DFT results

HSE06@PBE run on wurtzite zinc(II) selenide [P6₃mc], (10-10) surface, slab thickness = 13.8 Å finished: IP = 6.33 eV; vs experiment: ZnSe (phase not stated): ionisation energy 6.82 eV (photothreshold)
PBE run on CdSSeTe₂Zn₃ [Cm], chlorine-for-sulfur substitution, 1 of 4 replaced finished: ΔE_sub = 0.70 eV
PET-OMAD-S (machine-learned potential) run on GeSi2N4 [R3m], neutral N vacancy (site 1 of 4), 28-atom cell, from the pure elements finished: E_form = 2.56 eV
PET-MAD-S 1.6+D3(BJ) (machine-learned potential) run on Sb₂SeTe₂ [R3m], nanosheet, layer count 3 finished: cleaving energy = 0.39 J/m²
PBEsol+D3 run on InSe (indium(II) selenide) [R3m] finished: calculated lowest direct band-gap energy E_dir = 0.189 eV; vs experiment: smallest direct gap 1.35 eV (rhombohedral)
PBE+U run on brookite titania [Pbca], (010) surface, slab thickness = 4.6 Å finished: conduction band minimum below the vacuum level = 4.24 eV; vs experiment: TiO2 (phase not stated): electron affinity 4.2 eV (approximate, solar cell photoanode)
TPSS run on HfTiO₄ (hafnium titanate) [P2₁2₁2], (010) surface, slab thickness = 10.1 Å (remark: doubtful: it includes the strain energy of another functional's geometry) finished: surface energy σ = 1.26 J/m²
PBE run on GeO₄Sn [P2/c] finished: ΔH_f = -1.59 eV/atom
r2SCAN+D3(BJ)-ATM run on BaZnF₄ (barium zinc fluoride) [Cmc2₁], (010) surface, slab thickness = 21.8 Å finished: conduction band minimum below the vacuum level = 2.17 eV
r2SCAN run on TaNbC₂ (tantalum niobium carbide) [P-6m2], (11-20) surface, slab thickness = 7.3 Å finished: near-Fermi-level density of states (DOS, window half-width ≈ 0.2 eV) = 0.468 states/eV per atom
PBEsol run on CrTiHfN₃ (chromium titanium hafnium nitride) [I4mm], (110) surface, slab thickness = 8.6 Å finished: mean nearest-neighbour distance = 2.020 Å, film thickness (nucleus to nucleus) = 6.630 Å, closest atom–atom distance = 1.929 Å
r2SCAN run on MgZnO₂ (magnesium zinc oxide) [P3m1], (11-20) surface, slab thickness = 6.5 Å finished: conduction band minimum below the vacuum level = 3.16 eV